Relaxed structures from a DFT study of a Si vacancy near the interface of SiO2 on Si(001) (model 3)

They can include metastable forms and reference structures, such as a clean host or a free molecule. Learned potentials proposed many of the starting structures, and made any amorphous part.

A periodic cell (H12O138Si265, charge +2), relaxed in HSE06:
415
Lattice="10.8886 10.8886 0 -10.8886 10.8886 0 0.5359 0.1607 30.0152" pbc="T T T"
O -8.068 8.191 0.184
O 2.821 8.195 0.182
O -2.568 2.711 0.28
O -2.565 13.601 0.278
Si 1.667 7.103 0.623
Si -6.949 9.313 0.645
Si 3.939 9.317 0.641
Si -6.473 15.012 0.637
Si 4.409 15.008 0.639
Si 1.665 17.988 0.619
Si -9.596 12.167 0.722
Si 1.29 12.175 0.732
Si -3.424 7.39 0.813
Si -1.73 9.124 0.781
Si -3.633 12.456 0.79
Si 7.253 12.452 0.783
Si -3.424 18.268 0.796
Si -1.734 19.996 0.758
Si -1.451 3.779 0.853
Si -1.449 14.668 0.852
Si 2.839 5.422 1.868
Si 2.831 16.311 1.872
Si -2.559 5.521 2
Si -5.309 8.217 1.973
Si 0.102 8.21 1.994
Si 5.585 8.212 1.959
Si -8.057 10.919 1.987
Si 2.829 10.919 1.988
Si -2.561 16.409 1.996
Si 0.096 19.1 1.983
Si 8.311 10.849 2.109
Si -2.579 10.868 2.134
Si -5.21 13.664 2.068
Si 5.676 13.659 2.063
Si 0.06 2.62 2.185
Si 0.054 13.514 2.195
Si 1.502 4.091 3.326
Si -6.67 6.77 3.288
Si 4.235 6.772 3.281
Si -6.656 12.278 3.333
Si 4.223 12.283 3.332
Si 1.492 14.986 3.337
Si -3.915 4.166 3.411
Si -1.164 6.793 3.394
Si -9.429 9.568 3.358
Si -4.04 9.577 3.423
Si 1.461 9.578 3.369
Si 6.848 9.573 3.411
Si -3.907 15.061 3.416
Si -1.166 17.683 3.388
Si 9.642 12.159 3.525
Si -1.253 12.194 3.558
Si 0.175 5.432 4.742
Si -5.329 5.477 4.737
Si -8.043 8.164 4.665
Si -2.604 8.172 4.698
Si 2.858 8.151 4.653
Si -8.024 13.632 4.697
Si 2.856 13.633 4.705
Si -5.324 16.365 4.742
Si -2.603 19.065 4.691
Si -2.584 2.745 4.761
Si -10.731 10.855 4.822
Si -5.348 10.942 4.771
Si 0.142 10.857 4.831
Si 5.535 10.936 4.763
Si -2.596 13.676 4.81
Si 0.164 16.336 4.76
Si -1.199 4.079 6.101
Si -3.953 6.827 6.086
Si 1.522 6.815 6.074
Si -6.698 9.524 6.063
Si -1.259 9.5 6.115
Si 4.167 9.552 6.064
Si -9.372 12.269 6.093
Si -3.967 12.289 6.118
Si 1.492 12.282 6.096
Si 6.895 12.301 6.1
Si -6.672 14.987 6.082
Si 4.204 14.995 6.079
Si -3.941 17.724 6.088
Si 1.508 17.705 6.096
Si -1.246 20.381 6.102
Si -1.206 15.034 6.165
Si -2.585 5.443 7.425
Si 2.861 5.453 7.449
Si 0.125 8.142 7.435
Si -5.323 8.189 7.438
Si 5.55 8.158 7.438
Si -8.022 10.898 7.432
Si 2.819 10.891 7.447
Si 8.336 10.932 7.429
Si 0.152 2.72 7.461
Si -2.603 10.901 7.456
Si -5.316 13.646 7.456
Si 0.128 13.62 7.482
Si 5.562 13.652 7.46
Si -2.592 16.438 7.54
Si 2.863 16.357 7.463
Si 0.122 19.067 7.481
Si 6.744 9.758 8.642
Si 1.507 4.082 8.808
Si -1.222 6.782 8.791
Si 4.195 6.827 8.831
Si -3.974 9.549 8.807
Si 1.455 9.525 8.794
Si -1.24 12.248 8.829
Si -6.669 12.263 8.781
Si 4.171 12.287 8.755
Si 9.667 12.264 8.835
Si -3.927 14.979 8.814
Si 1.492 14.99 8.802
Si 6.949 14.99 8.806
Si 4.231 17.711 8.822
Si 1.512 20.424 8.786
Si -1.216 17.807 8.954
Si -2.602 8.147 10.113
Si -8.028 13.589 10.149
Si -5.304 16.329 10.136
Si 0.1 21.703 10.139
Si 0.131 5.419 10.152
Si 2.808 8.181 10.172
Si -5.339 10.925 10.156
Si 0.118 10.873 10.177
Si 5.505 10.969 10.198
Si -2.602 13.61 10.199
Si 2.854 13.628 10.182
Si 8.286 13.622 10.184
Si 0.137 16.335 10.202
Si 5.601 16.342 10.17
Si 2.848 19.066 10.175
Si -1.323 20.168 11.29
Si -1.219 4.082 11.536
Si -3.924 6.81 11.522
Si 1.482 6.765 11.518
Si -1.271 9.488 11.484
Si -6.694 9.577 11.514
Si 4.149 9.579 11.51
Si -9.392 12.201 11.498
Si 1.51 12.231 11.507
Si -4.012 12.276 11.547
Si 6.891 12.286 11.546
Si -6.658 14.951 11.54
Si -1.204 14.95 11.542
Si 4.259 14.963 11.524
Si 1.543 17.637 11.536
Si -4.045 17.557 11.674
Si 8.208 10.71 12.675
Si 0.158 2.676 12.824
Si 0.058 8.086 12.829
Si -5.31 8.208 12.807
Si 5.571 8.254 12.803
Si -2.677 10.829 12.806
Si 0.045 18.928 12.782
Si -2.574 5.445 12.906
Si 2.893 5.431 12.873
Si -8.048 10.903 12.926
Si 0.175 13.578 12.864
Si -2.528 16.307 12.942
Si 2.937 16.308 12.905
Si 2.836 10.923 12.95
Si -5.333 13.646 12.982
Si 5.559 13.65 12.985
Si 9.6 12.101 13.958
Si 1.427 9.427 14.122
Si -1.288 12.183 14.058
Si 1.409 20.305 14.082
Si 1.545 4.024 14.203
Si 4.284 6.841 14.183
Si -4.008 9.512 14.243
Si 6.901 9.511 14.238
Si 1.569 14.922 14.222
Si 4.296 17.758 14.201
Si -1.242 6.784 14.316
Si 6.966 15.034 14.321
Si -1.22 17.671 14.337
Si -6.705 12.278 14.367
Si 4.195 12.288 14.373
Si -3.948 15.027 14.352
Si -0.006 10.743 15.389
Si 10.871 10.719 15.356
Si 8.377 13.487 15.416
Si 2.822 8.154 15.49
Si -2.505 13.546 15.513
Si 2.802 19.04 15.483
Si 0.197 5.367 15.552
Si -2.646 8.18 15.637
Si 8.242 8.167 15.638
Si 0.221 16.255 15.575
Si 3.022 2.951 15.738
Si -5.112 5.745 15.658
Si 5.763 5.755 15.654
Si -5.32 10.884 15.658
Si 5.582 10.886 15.651
Si 3.04 13.848 15.765
O 1.03 0.871 16.061
O 1.055 11.771 16.092
Si -0.806 3.6 16.69
Si 4.198 4.609 16.848
Si -0.784 14.524 16.767
Si 1.774 6.536 16.857
Si -6.906 9.614 16.858
Si 4.009 9.607 16.862
Si -1.501 9.746 16.892
Si 9.389 9.742 16.883
Si -3.641 12.029 16.906
Si 7.268 12.031 16.878
Si 4.217 15.511 16.867
Si 1.784 17.441 16.871
Si 0.796 1.988 17.214
O 2.311 2.583 17.217
Si 0.816 12.889 17.242
O 2.33 13.483 17.246
Si -3.982 7.124 17.265
Si 6.9 7.122 17.267
O 2.991 5.585 17.394
O -2.554 10.904 17.401
O 8.341 10.899 17.395
O 3.009 16.494 17.398
H 3.084 10.559 17.534
H -7.822 10.553 17.561
H -1.319 3.977 18.018
O 1.053 7.214 18.142
O 6.762 12.919 18.141
O -5.881 14.886 18.112
H -1.204 14.926 18.119
O 5.009 14.902 18.145
O -0.917 8.981 18.211
O -4.149 12.889 18.189
O 1.055 18.09 18.167
O -0.909 19.865 18.197
Si -5.536 8.53 18.375
Si 5.362 8.535 18.393
O 0.278 1.222 18.534
O 0.291 12.11 18.551
O -3.341 4.459 18.906
O -1.326 6.426 18.935
Si -0.276 7.671 18.931
Si -4.592 14.288 18.87
Si 6.312 14.291 18.869
O -3.349 15.338 18.885
O -1.34 17.321 18.934
Si -0.28 18.558 18.935
Si -2.899 6.016 19.143
Si -2.906 16.892 19.137
O -4.94 9.823 19.207
O 5.962 9.822 19.23
O -6.138 7.514 19.517
O 4.762 7.512 19.528
Si 0.023 1.233 20.13
Si 0.037 12.119 20.147
O 0.169 8.123 20.412
O -5.064 14.005 20.366
O 5.859 13.958 20.361
O 0.152 19.015 20.417
O -1.547 12.064 20.52
O 9.329 12.064 20.51
O 0.674 2.594 20.664
O -3.152 6.311 20.728
Si -5.239 10.393 20.704
Si 5.647 10.39 20.725
O -10.192 10.764 20.717
O 0.709 10.761 20.731
O 0.689 13.481 20.678
O -3.166 17.181 20.72
O -6.219 11.67 20.751
O 4.655 11.659 20.768
O -7.636 13.832 21.027
O 3.272 13.85 21.006
Si -6.326 7.66 21.129
Si 4.565 7.653 21.141
Si -6.174 13.215 21.231
Si 4.724 13.211 21.227
O -3.838 10.864 21.322
O 7.042 10.874 21.347
O 1.593 4.949 21.422
Si 0.055 9.423 21.373
O 1.6 15.839 21.427
Si 0.046 20.319 21.371
O 3.046 7.239 21.485
O -5.965 9.193 21.521
O 4.925 9.185 21.537
O 3.044 18.137 21.483
Si 1.778 3.33 21.576
O -1.525 9.692 21.616
O 9.355 9.699 21.618
Si -2.289 11.116 21.619
Si 8.596 11.125 21.622
Si 1.801 14.222 21.576
O -5.355 6.683 21.958
O 5.535 6.678 21.973
Si -3.868 6.104 22.176
Si -3.866 16.984 22.178
Si 2.334 6.061 22.333
Si 2.337 16.958 22.334
O -3.916 4.548 22.633
O -3.912 15.43 22.641
O 0.79 9.148 22.771
O -5.662 13.387 22.755
O 5.224 13.395 22.754
O 0.786 20.048 22.767
O 1.507 2.8 23.072
O 3.477 5.241 23.129
O -2.157 11.802 23.063
O 8.742 11.814 23.064
O 1.554 13.682 23.072
O 3.482 16.144 23.133
O 1.352 6.694 23.438
O -3.166 6.945 23.368
O 1.35 17.592 23.433
O -3.145 17.829 23.355
Si -4.684 14.367 23.599
Si 6.205 14.373 23.595
H 1.943 3.213 23.821
H 1.982 14.104 23.821
Si 0.667 8.06 23.955
Si 0.672 18.961 23.952
O -0.865 7.739 24.258
O -0.858 18.642 24.27
O -3.671 13.437 24.439
O 7.218 13.441 24.433
Si -2.796 12.081 24.51
Si 8.094 12.086 24.509
Si 3.923 5.101 24.663
Si -2.299 7.213 24.708
O -5.562 15.207 24.668
O 5.331 15.213 24.667
Si 3.927 15.996 24.666
Si -2.293 18.104 24.703
O 7.184 10.804 24.947
O -3.705 10.802 24.954
O 2.739 4.21 25.33
O 4.073 6.552 25.34
O 1.352 8.63 25.282
O 2.743 15.099 25.327
O 1.37 19.532 25.272
O 4.075 17.442 25.35
O -2.153 5.819 25.535
O -1.561 12.326 25.523
O 9.322 12.329 25.53
O -2.145 16.709 25.528
O -2.932 8.363 25.667
O 7.948 8.36 25.657
O 5.437 8.821 25.747
O -5.445 8.819 25.755
Si -4.002 9.548 25.942
Si 6.882 9.549 25.933
H -8.042 10.603 25.885
H 2.828 10.596 25.882
O 0.763 2.685 26.182
O 0.766 13.571 26.177
Si -6.343 7.649 26.442
Si 4.543 7.647 26.434
Si -8.738 9.437 26.439
Si 2.14 9.429 26.442
Si 2.039 3.563 26.631
Si -0.728 13.119 26.646
Si 2.04 14.451 26.626
Si -0.731 2.233 26.651
O -1.526 3.61 26.999
Si -1.909 5.189 27.004
O -1.523 14.496 26.992
Si -1.907 16.076 26.996
O -7.648 8.384 27.058
O 3.237 8.379 27.054
O 3.133 13.51 27.349
O -3.958 10.172 27.447
O 6.925 10.171 27.439
O -7.756 13.508 27.351
O -5.573 15.029 27.441
O 5.318 15.032 27.442
O 1.635 4.766 27.621
O -5.494 6.826 27.563
O 5.393 6.823 27.553
O 1.093 9.943 27.572
O 1.632 15.654 27.615
O 1.098 20.841 27.562
O -0.693 6.022 27.711
O -0.696 16.908 27.711
O -3.272 5.374 27.847
O -5.509 12.33 27.781
O 5.379 12.332 27.773
O -3.274 16.259 27.834
O -0.538 12.067 27.874
O 10.35 12.069 27.878
Si -6.31 13.707 28.032
Si 4.58 13.709 28.028
Si -4.855 16.33 28.108
Si 6.034 16.332 28.116
Si -4.727 11.11 28.515
Si 6.159 11.112 28.506
Si 0.584 5.522 28.576
Si 0.14 10.767 28.58
Si 11.029 10.765 28.574
Si 0.584 16.409 28.573
O 9.93 9.741 29.203
O -0.959 9.753 29.224
O 1.388 6.712 29.321
O -5.777 10.186 29.334
O 5.109 10.191 29.331
O 1.388 17.6 29.315
H -3.168 7.303 29.397
H -3.174 18.175 29.383
O -3.671 11.803 29.518
O 7.219 11.805 29.506
O 0.018 4.461 29.647
O -6.478 14.017 29.617
O 4.411 14.015 29.614
O 0.022 15.349 29.647
O -5.104 16.243 29.718
O 5.779 16.243 29.725
H 2.382 2.379 29.764
H 2.384 13.287 29.786
O -9.931 11.234 29.887
O 0.965 11.248 29.884

A periodic cell (H12O138Si265, charge +1, net moment 1 μB), relaxed in HSE06:
415
Lattice="10.8886 10.8886 0 -10.8886 10.8886 0 0.5359 0.1607 30.0152" pbc="T T T"
O -8.067 8.198 0.186
O 2.824 8.201 0.184
O -2.566 2.716 0.284
O -2.563 13.609 0.282
Si 1.673 7.108 0.631
Si 3.942 9.322 0.65
Si -6.465 15.019 0.645
Si 4.409 15.013 0.647
Si 1.667 17.994 0.627
Si 1.297 1.286 0.727
Si -6.948 9.319 0.651
Si 1.292 12.185 0.74
Si -3.42 7.4 0.82
Si -1.726 9.137 0.792
Si -3.63 12.465 0.8
Si 7.255 12.456 0.79
Si -3.419 18.275 0.807
Si -1.73 20.003 0.768
Si -1.45 3.783 0.86
Si -1.449 14.677 0.861
Si 2.848 5.43 1.877
Si 2.832 16.317 1.879
Si -2.557 5.527 2.005
Si -5.305 8.225 1.978
Si 0.105 8.216 1.999
Si 5.589 8.219 1.968
Si -8.054 10.926 1.993
Si 2.83 10.924 1.994
Si -2.557 16.418 2.009
Si 0.1 19.106 1.993
Si -2.572 10.884 2.146
Si 8.313 10.855 2.118
Si -5.202 13.675 2.08
Si 5.677 13.663 2.069
Si 0.061 2.624 2.19
Si 0.054 13.523 2.204
Si 1.507 4.096 3.33
Si -6.665 6.778 3.292
Si 4.242 6.78 3.295
Si -6.651 12.286 3.339
Si 4.224 12.288 3.34
Si 1.49 14.995 3.349
Si -3.912 4.168 3.417
Si -1.161 6.798 3.399
Si -9.423 9.575 3.366
Si -4.034 9.586 3.426
Si 1.459 9.586 3.374
Si 6.852 9.578 3.424
Si -3.903 15.073 3.432
Si -1.162 17.691 3.402
Si 9.646 12.164 3.534
Si -1.255 12.219 3.579
Si 0.176 5.434 4.746
Si -5.327 5.48 4.741
Si -8.034 8.171 4.671
Si -2.601 8.178 4.702
Si 2.852 8.156 4.657
Si -8.016 13.641 4.704
Si 2.856 13.639 4.711
Si -2.599 19.073 4.708
Si -2.585 2.744 4.77
Si -10.727 10.86 4.831
Si 0.14 10.868 4.836
Si 5.533 10.938 4.771
Si -5.335 10.957 4.775
Si -2.585 13.712 4.844
Si 0.168 16.347 4.778
Si -5.312 16.379 4.764
Si -1.196 4.078 6.105
Si -3.948 6.83 6.088
Si 1.521 6.816 6.079
Si -6.682 9.534 6.061
Si -1.258 9.508 6.12
Si 4.154 9.557 6.068
Si -9.363 12.274 6.096
Si -3.961 12.309 6.128
Si 1.484 12.297 6.103
Si 6.897 12.294 6.113
Si -6.667 14.996 6.092
Si 4.207 14.997 6.085
Si -3.929 17.739 6.12
Si 1.519 17.719 6.104
Si -1.23 20.38 6.118
Si -1.216 15.093 6.219
Si -2.583 5.442 7.427
Si 0.123 8.145 7.437
Si -5.315 8.194 7.44
Si 5.524 8.159 7.44
Si -7.992 10.917 7.428
Si 8.337 10.917 7.445
Si 0.152 2.716 7.465
Si 2.858 5.456 7.456
Si -2.599 10.913 7.461
Si 2.807 10.899 7.45
Si 0.125 13.641 7.49
Si 5.561 13.65 7.465
Si -5.293 13.676 7.47
Si 2.868 16.359 7.467
Si 0.147 19.069 7.497
Si -2.561 16.533 7.634
Si 6.7 9.768 8.632
Si 1.507 4.077 8.811
Si -1.222 6.782 8.793
Si 4.193 6.814 8.846
Si 1.45 9.527 8.8
Si -9.341 9.551 8.77
Si -3.969 9.556 8.809
Si 9.679 12.25 8.84
Si -6.651 12.285 8.784
Si -1.243 12.265 8.837
Si 4.157 12.293 8.759
Si -3.923 15.027 8.835
Si 1.483 15.012 8.813
Si 6.955 14.982 8.807
Si 4.24 17.712 8.823
Si -1.21 17.991 9.103
Si -2.6 8.15 10.113
Si 0.122 21.683 10.135
Si 0.129 5.414 10.152
Si 5.576 5.447 10.182
Si 2.804 8.181 10.175
Si -5.331 10.935 10.158
Si 0.113 10.88 10.177
Si 5.48 10.967 10.199
Si -8.03 13.586 10.156
Si -2.6 13.634 10.204
Si 2.841 13.637 10.182
Si 8.289 13.607 10.18
Si 5.607 16.337 10.169
Si 0.134 16.367 10.202
Si 2.86 19.068 10.174
Si -1.288 20.028 11.131
Si -1.217 4.068 11.532
Si -3.919 6.806 11.52
Si 1.479 6.76 11.519
Si -1.273 9.492 11.487
Si -6.685 9.579 11.513
Si 4.146 9.566 11.526
Si -9.388 12.188 11.485
Si 1.503 12.236 11.512
Si 6.906 12.249 11.535
Si -4.01 12.291 11.548
Si 4.271 14.948 11.519
Si -6.67 14.952 11.534
Si -1.211 14.984 11.548
Si 1.57 17.625 11.541
Si 6.913 6.778 11.556
Si 8.233 10.613 12.583
Si 0.157 2.652 12.815
Si 0.053 8.083 12.827
Si -5.304 8.207 12.805
Si 5.546 8.196 12.8
Si -2.678 10.837 12.805
Si 0.057 18.917 12.759
Si -2.572 5.435 12.9
Si 2.88 5.42 12.879
Si -8.043 10.901 12.924
Si 2.827 10.917 12.948
Si 0.165 13.591 12.855
Si -2.579 16.332 12.912
Si 2.958 16.293 12.905
Si 5.57 13.622 12.97
Si -5.341 13.653 12.983
Si 9.594 12.038 13.895
Si 1.417 9.423 14.126
Si -1.293 12.194 14.059
Si 1.412 20.294 14.063
Si 1.532 4.011 14.197
Si 4.25 6.852 14.189
Si -4.007 9.515 14.241
Si 6.898 9.48 14.187
Si 1.572 14.916 14.216
Si 4.307 17.751 14.198
Si -1.245 6.776 14.312
Si -3.942 15.037 14.337
Si 6.968 15.013 14.304
Si -1.229 17.658 14.303
Si -6.705 12.278 14.363
Si 4.195 12.276 14.366
Si 10.868 10.701 15.336
Si -0.017 10.745 15.384
Si 8.38 13.441 15.359
Si 2.797 8.146 15.507
Si -2.52 13.548 15.514
Si 2.802 19.032 15.47
Si 0.189 5.357 15.551
Si 5.745 5.749 15.643
Si -2.648 8.174 15.632
Si 8.239 8.157 15.611
Si 5.594 10.863 15.617
Si 0.215 16.255 15.556
Si 3.014 2.946 15.733
Si -5.106 5.728 15.651
Si -5.322 10.884 15.657
Si 3.041 13.838 15.758
O 1.012 0.861 16.05
O 1.051 11.76 16.098
Si -0.828 3.575 16.653
Si 4.192 4.603 16.844
Si -6.909 9.607 16.849
Si 4.016 9.603 16.847
Si 7.269 12.017 16.846
Si -0.787 14.524 16.753
Si 1.763 6.526 16.866
Si -1.505 9.739 16.888
Si 9.38 9.728 16.859
Si -3.639 12.024 16.906
Si 4.214 15.503 16.859
Si 1.78 17.434 16.854
Si 0.781 1.982 17.198
O 2.296 2.573 17.21
Si 6.896 7.116 17.248
Si 0.811 12.889 17.234
O 2.329 13.478 17.241
Si -3.987 7.117 17.258
O 2.985 5.575 17.398
O -2.56 10.891 17.408
O 8.341 10.891 17.382
O 3.006 16.489 17.387
H 3.119 10.575 17.527
H -7.826 10.541 17.556
H -1.387 3.936 17.966
O 6.765 12.923 18.102
O -5.89 14.87 18.11
H -1.194 14.93 18.109
O 5 14.899 18.146
O 1.047 7.185 18.166
O -0.914 8.97 18.206
O -4.149 12.878 18.197
O 1.053 18.082 18.155
O -0.913 19.857 18.18
Si -5.542 8.524 18.368
Si 5.367 8.53 18.38
O 0.268 1.226 18.528
O 0.287 12.121 18.552
O -3.351 4.454 18.913
O -1.336 6.416 18.939
Si -0.285 7.659 18.933
Si -4.596 14.282 18.863
Si 6.309 14.28 18.851
O -3.354 15.333 18.879
O -1.343 17.316 18.928
Si -0.284 18.552 18.916
Si -2.91 6.012 19.137
Si -2.913 16.89 19.121
O -4.944 9.816 19.206
O 5.965 9.813 19.229
O -6.14 7.511 19.518
O 4.761 7.509 19.52
Si 0.018 1.231 20.122
Si 0.031 12.119 20.144
O 5.863 13.926 20.343
O 0.151 8.116 20.419
O -5.065 14.006 20.365
O 0.149 19.011 20.401
O -1.553 12.064 20.52
O 9.324 12.063 20.509
O 0.67 2.589 20.667
O -3.164 6.316 20.724
Si -5.246 10.392 20.697
Si 5.646 10.379 20.722
O -10.198 10.761 20.707
O 0.698 10.756 20.724
O -6.224 11.671 20.747
O 0.685 13.473 20.694
O -3.167 17.176 20.711
O 4.645 11.641 20.773
O -7.639 13.833 21.029
O 3.273 13.843 20.997
Si 4.566 7.644 21.13
Si -6.331 7.662 21.127
Si -6.175 13.217 21.227
Si 4.723 13.197 21.216
O -3.846 10.864 21.322
O 7.037 10.873 21.349
O 1.586 4.946 21.425
Si 0.044 9.421 21.369
O 1.602 15.832 21.431
Si 0.041 20.313 21.355
O 3.045 7.234 21.479
O -5.976 9.197 21.519
O 4.93 9.172 21.537
O 3.04 18.134 21.483
Si 1.775 3.326 21.576
O -1.535 9.693 21.619
O 9.351 9.692 21.606
Si -2.297 11.118 21.617
Si 8.593 11.119 21.617
Si 1.806 14.214 21.577
O -5.36 6.693 21.967
O 5.531 6.664 21.964
Si -3.874 6.109 22.173
Si -3.866 16.979 22.167
Si 2.33 6.061 22.33
Si 2.335 16.955 22.333
O -3.925 4.551 22.625
O -3.908 15.427 22.639
O 5.222 13.392 22.744
O 0.781 9.152 22.769
O -5.663 13.387 22.753
O 0.781 20.042 22.753
O 1.506 2.798 23.073
O 3.471 5.243 23.132
O -2.165 11.805 23.062
O 8.746 11.8 23.064
O 1.573 13.677 23.077
O 3.481 16.146 23.135
O -3.15 17.826 23.349
O 1.349 6.699 23.434
O -3.165 6.941 23.369
O 1.346 17.59 23.432
Si -4.686 14.367 23.595
Si 6.201 14.37 23.585
H 1.944 3.213 23.82
H 1.999 14.106 23.822
Si 0.667 18.961 23.942
Si 0.665 8.064 23.952
O -0.866 7.742 24.262
O -0.863 18.646 24.262
O -3.676 13.438 24.441
O 7.22 13.44 24.418
Si -2.796 12.085 24.511
Si 8.097 12.086 24.505
Si 3.922 5.105 24.663
Si -2.301 7.214 24.709
O -5.563 15.21 24.663
O 5.329 15.204 24.664
Si 3.931 15.997 24.666
Si -2.297 18.105 24.696
O -3.701 10.806 24.961
O 7.185 10.809 24.952
O 2.741 4.213 25.335
O 4.075 6.555 25.34
O 1.353 8.635 25.278
O 2.745 15.109 25.334
O 4.09 17.444 25.347
O 1.366 19.537 25.261
O -2.151 5.822 25.539
O -1.558 12.335 25.518
O 9.324 12.339 25.525
O -2.143 16.713 25.525
O -2.935 8.364 25.668
O 7.943 8.362 25.651
O -5.446 8.828 25.766
O 5.435 8.827 25.751
Si 6.881 9.553 25.936
H -8.044 10.601 25.885
H 2.827 10.599 25.885
Si -4 9.553 25.95
O 0.766 2.689 26.188
O 0.769 13.578 26.181
Si 4.542 7.65 26.436
Si -6.341 7.651 26.445
Si -8.743 9.435 26.434
Si 2.137 9.431 26.443
Si 2.042 3.567 26.638
Si -0.727 13.125 26.646
Si 2.043 14.457 26.633
Si -0.73 2.237 26.652
O -1.525 3.614 27.001
Si -1.906 5.194 27.009
O -1.523 14.502 26.99
Si -1.904 16.082 26.995
O -7.656 8.378 27.051
O 3.234 8.38 27.053
O 6.927 10.173 27.442
O -7.751 13.515 27.357
O 3.138 13.515 27.35
O -5.567 15.033 27.442
O 5.323 15.036 27.445
O -3.952 10.178 27.454
O 1.637 4.771 27.625
O -5.495 6.829 27.567
O 5.393 6.827 27.554
O 1.088 9.945 27.57
O 1.636 15.657 27.624
O 1.092 20.839 27.556
O -0.689 6.026 27.714
O -0.69 16.913 27.707
O -5.504 12.335 27.786
O 5.383 12.335 27.777
O -3.271 16.269 27.831
O -3.27 5.381 27.85
O -0.539 12.07 27.871
O 10.348 12.068 27.875
Si -6.304 13.713 28.039
Si 4.584 13.713 28.033
Si -4.852 16.336 28.111
Si 6.036 16.336 28.122
Si -4.724 11.116 28.523
Si 6.163 11.115 28.513
Si 0.587 5.526 28.584
Si 0.142 10.775 28.583
Si 11.032 10.768 28.575
Si 0.585 16.416 28.579
O 9.935 9.749 29.212
O -0.956 9.764 29.232
O 1.392 6.714 29.329
O -5.776 10.19 29.337
O 5.113 10.194 29.336
O 1.389 17.607 29.32
H -3.161 7.315 29.403
H -3.167 18.18 29.393
O -3.67 11.81 29.527
O 7.224 11.809 29.509
O 0.017 4.464 29.649
O -6.469 14.025 29.622
O 4.414 14.021 29.617
O 0.017 15.358 29.65
O -5.098 16.25 29.72
O 5.781 16.247 29.73
H 2.388 2.395 29.777
H 2.386 13.302 29.8
O -9.915 11.245 29.875
O 0.975 11.261 29.877
